First-principles data

According to r2SCAN+U+V (U and V by linear response), Cr2 Cu3 F17 (C2/m, monoclinic) (element: Cr) has a largest atomic magnetic moment from r²SCAN+U+V of 1.61 μB.
According to r2SCAN+U+V (U and V by linear response), chromium silicon telluride (R-3, rhombohedral) (element: Cr) has a largest atomic magnetic moment from r²SCAN+U+V of 3.81 μB.